Simulation summary

According to r²SCAN+rVV10, PdGeS2Te in C2/m, #12 has a m_h* (harmonic average over directions) of 0.705 m0.
At the TASK level, BaCaMo2O8 in I-4, #82 (remark: doubtful) shows a m_h* (harmonic average over directions) of 2.394 m0.
According to HSE06, Zr4Pd4SnGeSi2 in Pm, #6 has a m_h* (harmonic average over directions) of 0.478 m0.
At the HSE06 level, CsTlK2S2 in Pmn21 shows a m_h* (harmonic average over directions) of 1.147 m0 and a median energy of optical transitions of 5.512 eV.